Computed values

1. tetragonal YbNi2As2 (I4/mmm): LDA density of states within about 0.4 eV of the Fermi energy 0.574 states/eV per atom